Computed values

an O vacancy with 2 N in place of 2 O beside it near the interface of amorphous SiO2 on amorphous InGaZnO4 (model 2), 0.4 Å into the amorphous SiO2 from interface 1 / HISS (remark: one site in one model; one charge is only metastable; includes a wider rearrangement of the stack; its depth differs with its charge; the same calculation in HSE06 missed its lab check) / thermodynamic transition level ε(0/-2) relative to the valence band maximum of amorphous InGaZnO4 4.45 eV